Calculated properties

amorphous 1:1:2 indium-gallium-zinc oxide, O atom (neighbours Ga at 1.87 Å (which has 3 O), Zn at 1.95 Å (4 O), Zn at 2.07 Å (4 O), In at 2.31 Å (6 O); 3.16 Å from the defect) at an O vacancy (charge +1; the missing O was bonded to 1 Ga and 2 Zn; nearest metals Ga at 1.8 Å, Zn at 2.0 Å, Zn at 2.4 Å, Zn at 3.5 Å and Zn at 3.7 Å) / LAK on r2SCAN geometries (remark: not checked against measurements; a learned potential made the glass; this form is never the stable one in HSE06) / A_iso(¹⁷O): -45.0 MHz / ¹⁷O hyperfine principal value (smallest in magnitude): -34.9 MHz / principal ¹⁷O HFCC (middle in magnitude): -35.1 MHz / ¹⁷O hyperfine coupling Azz (largest-magnitude principal value): -65.1 MHz
a-Ga-Zn-O (cation ratio Ga:Zn = 2:1), O atom (neighbours Ga at 1.80 Å (which has 4 O), Zn at 1.92 Å (4 O), Zn at 1.97 Å (5 O); H at 2.25 Å; 2.24 Å from the defect) at an O vacancy holding two H (charge +1; as two H on metals; the missing O was bonded to 2 Ga and 2 Zn; nearest metals Ga at 2.2 Å, Zn at 2.4 Å, Ga at 2.4 Å, Zn at 2.6 Å and Ga at 3.6 Å) / DFT (r2SCAN) (remark: a learned potential made the glass; this form is never the stable one in HSE06) / A_iso(¹⁷O): -41.4 MHz / ¹⁷O hyperfine principal value (smallest in magnitude): -22.3 MHz / principal ¹⁷O HFCC (middle in magnitude): -22.5 MHz / ¹⁷O hyperfine coupling Azz (largest-magnitude principal value): -79.4 MHz
amorphous 2:1:3 indium-gallium-zinc oxide, O atom (neighbours Zn at 1.99 Å (which has 4 O), In at 2.18 Å (5 O), In at 2.20 Å (4 O), In at 2.21 Å (6 O); 3.35 Å from the defect) at an O vacancy holding one H (charge 0; as H on metal; the missing O was bonded to 2 In and 2 Zn; nearest metals Zn at 1.9 Å, In at 2.0 Å, Zn at 2.0 Å, In at 2.5 Å and In at 3.5 Å) / LAK on r2SCAN geometries (remark: not checked against measurements; a learned potential made the glass; it may ionize in a larger cell; this form is never the stable one in HSE06) / A_iso(¹⁷O): -131 MHz / ¹⁷O hyperfine principal value (smallest in magnitude): -120 MHz / principal ¹⁷O HFCC (middle in magnitude): -120 MHz / ¹⁷O hyperfine coupling Azz (largest-magnitude principal value): -154 MHz
amorphous InGaZnO₄, O atom (neighbours Ga at 1.85 Å (which has 4 O), In at 2.21 Å (5 O), In at 2.28 Å (5 O), Zn at 2.40 Å (5 O); 3.46 Å from the defect) at an O vacancy holding two H (charge +1; as one H on metal and a hydroxyl; the missing O was bonded to 1 In and 2 Ga; nearest metals Ga at 2.0 Å, Ga at 2.2 Å, In at 2.3 Å, Zn at 2.9 Å and Zn at 3.0 Å) / HSE06 on r2SCAN geometries (remark: not checked against measurements; a learned potential made the glass; it may ionize in a larger cell; this form is never the stable one in HSE06) / A_iso(¹⁷O): -84.8 MHz / ¹⁷O hyperfine principal value (smallest in magnitude): -78.6 MHz / principal ¹⁷O HFCC (middle in magnitude): -78.9 MHz / ¹⁷O hyperfine coupling Azz (largest-magnitude principal value): -96.9 MHz
amorphous 3:2:1 indium-gallium-zinc oxide, O atom (neighbours In at 2.07 Å (which has 4 O), In at 2.26 Å (6 O), In at 2.30 Å (5 O), In at 2.33 Å (5 O); 2.94 Å from the defect) at an O vacancy (charge +1; the missing O was bonded to 3 In; nearest metals In at 2.1 Å, In at 2.4 Å, In at 3.2 Å, In at 3.3 Å and Ga at 3.5 Å) / LAK on r2SCAN geometries (remark: not checked against measurements; a learned potential made the glass; it may ionize in a larger cell; this form is never the stable one in HSE06) / A_iso(¹⁷O): -99.0 MHz / ¹⁷O hyperfine principal value (smallest in magnitude): -95.0 MHz / principal ¹⁷O HFCC (middle in magnitude): -95.0 MHz / ¹⁷O hyperfine coupling Azz (largest-magnitude principal value): -105 MHz
amorphous Ga₂O₃, O atom (neighbours Ga at 1.85 Å (which has 4 O), Ga at 1.86 Å (5 O), Ga at 2.11 Å (6 O); 2.23 Å from the defect) at an O vacancy (charge +1; the missing O was bonded to 4 Ga; nearest metals Ga at 1.7 Å, Ga at 2.1 Å, Ga at 2.2 Å, Ga at 2.3 Å and Ga at 3.3 Å) / HSE06 on r2SCAN geometries (remark: not checked against measurements; a learned potential made the glass; this form is never the stable one in HSE06) / A_iso(¹⁷O): -68.8 MHz / ¹⁷O hyperfine principal value (smallest in magnitude): -57.2 MHz / principal ¹⁷O HFCC (middle in magnitude): -57.9 MHz / ¹⁷O hyperfine coupling Azz (largest-magnitude principal value): -91.4 MHz
amorphous 1:3:6 indium-gallium-zinc oxide, O atom (neighbours Ga at 1.88 Å (which has 3 O), Zn at 2.00 Å (4 O), Zn at 2.07 Å (5 O), Zn at 2.16 Å (4 O); 3.02 Å from the defect) at an O vacancy (charge +1; the missing O was bonded to 2 Ga and 1 Zn; nearest metals Ga at 1.7 Å, Ga at 1.8 Å, Zn at 2.6 Å, Zn at 3.2 Å and Ga at 3.3 Å) / DFT (r2SCAN) (remark: not checked against measurements; a learned potential made the glass; this form is never the stable one in HSE06) / A_iso(¹⁷O): -23.1 MHz / ¹⁷O hyperfine principal value (smallest in magnitude): -11.2 MHz / principal ¹⁷O HFCC (middle in magnitude): -11.5 MHz / ¹⁷O hyperfine coupling Azz (largest-magnitude principal value): -46.6 MHz
amorphous 2:1:2 indium-gallium-zinc oxide, O atom (neighbours Ga at 2.01 Å (which has 5 O), In at 2.09 Å (3 O), In at 2.23 Å (6 O), In at 2.49 Å (6 O); 3.33 Å from the defect) at an O vacancy holding one H (charge 0; as H on metal; the missing O was bonded to 2 In and 1 Ga; nearest metals Ga at 1.6 Å, In at 1.8 Å, In at 3.2 Å, Ga at 3.2 Å and Zn at 3.5 Å) / HSE06 on r2SCAN geometries (remark: not checked against measurements; a learned potential made the glass; this form is never the stable one in HSE06) / A_iso(¹⁷O): -34.9 MHz / ¹⁷O hyperfine principal value (smallest in magnitude): -25.0 MHz / principal ¹⁷O HFCC (middle in magnitude): -25.4 MHz / ¹⁷O hyperfine coupling Azz (largest-magnitude principal value): -54.2 MHz